PBEsol gives the band of the Ta-O stretch of O bonded to Hf and Ta (one mode per cell) at the reacting site after the step O-H* + TaCl5 → O-TaCl4* + HCl on hydroxylated (-111)-oriented monoclinic HfO2 surface with 2.3 × 10¹⁴ terminal and 2.3 × 10¹⁴ bridging OH per cm² (slab model with a cell area of 1.3 nm²) (remark: such values missed their lab check in r2SCAN+rVV10; the product may have lower forms) a harmonic vibrational frequency of 792 1/cm. r²SCAN+rVV10 gives the band of the antisymmetric Si-H stretch of SiH3 bonded to Si (one mode per cell) at the reacting site after the step Si2H6(g) → Si2H5* + H* (at two neighbouring top atoms (bare Si and bare Si)) on otherwise hydrogen-terminated Si(111) surface (slab model with a cell area of 1.2 nm²) (remark: the product may have lower forms) a harmonic vibrational frequency of 2224 1/cm, a ν_anh (Morse estimate) of 2147 1/cm and a harmonic wavenumber after deuteration (H → D) of 1607 1/cm. rev-vdW-DF2 gives the band of the Si-O stretch of OH bonded to Si (mixed with the bend of OH bonded to Si; motion of the slab's own bonds; the lower in wavenumber of 2 such; 3 modes per cell) at the reacting site before the step O-SiMe3* + [AlMe2(OiPr)]2 → O-Al2Me3(OiPr)2* + SiMe4 (earlier: SiMe3(NMe2) binds at O-H and loses NMe2 as HNMe2) on (101) surface of α-cristobalite SiO2 with 4.9 Q³ silanols/nm² (slab model with a cell area of 1.6 nm²) (remark: such values missed their lab check in r2SCAN+rVV10) a harmonic band position averaged over modes with intensities as weights of 886 1/cm. r²SCAN+rVV10 predicts that the band of the rock of CH3 bonded to Al (2 modes per cell) at the reacting site before the step O-AlMe(OiPr)* + H2O → O-Al(OH)(OiPr)* + CH4 (earlier: AlMe2(OiPr) monomer binds at O-H and loses Me as CH4) on amorphous InGaZnO4 with 6.9 OH per nm² (1.2 nm² cell) (remark: such values missed their lab check in r2SCAN+rVV10; one small patch, and a learned potential made the glass) has a harmonic band position averaged over modes with intensities as weights of 672 1/cm and a harmonic wavenumber after deuteration (H → D) of 548 1/cm.